Calculated properties

Co2Pt2Ni3 (P-1); DFT-r2SCAN; magnetic moment per atom: 1.0 μB/atom
ordered CrTa0.5Nb0.5C2 (#166); DFT-PBEsol; magnetic moment per atom: 0.4 μB/atom